Calculated properties

1. Ti6Bi2N in P-3m1, (0001) surface, 4.8 Å film: r2SCAN meta-GGA density of electronic states g(E) within roughly 0.2 eV on either side of the Fermi level 1.302 states/eV per atom
2. Hf3Zr2CN4 in I4/mmm, (110) surface, 6.8 Å film: r2SCAN meta-GGA (remark: doubtful) density of electronic states g(E) within roughly 0.2 eV on either side of the Fermi level 0.222 states/eV per atom
3. monoclinic Pd2GeSi (100) surface in P2_1, film thickness 4.9 Å: HSE06 hybrid DFT density of electronic states g(E) within roughly 0.2 eV on either side of the Fermi level 0.184 states/eV per atom
4. Ge3Te4, slab model of the (001) surface, approx. thickness 12 Å, S instead of the outermost Te: TM (remark: doubtful) density of electronic states g(E) within roughly 0.2 eV on either side of the Fermi level 0.363 states/eV per atom